Crystal; Symmetry; Case; Method; Result
(NO)(SO3F); P1; -; HSE; calculated minimum direct band gap 3.49 eV
rhombohedral Zn9Cu6Mg2Ca2; R-3m; spin-orbit: if heavy; phonons alone in r²SCAN, at 300 K; "electron-phonon resistivity ρe-ph at T = 300 K 16.49 micro-ohm cm; electron MFP at 300 K (r²SCAN, incl. SOC correction if any) 9.5 nm"
rhombohedral SrBaSbI; R3m; -; r²SCAN; ΔEf -1.6 eV atom⁻¹
LiFe5O8; P4332; -; Meep, on r²SCAN with the gap of HSE06; "WGP ER (λ = 193 nm) 25.9 dB; TM transmittance of the wire-grid polarizer at 193 nm 28 %"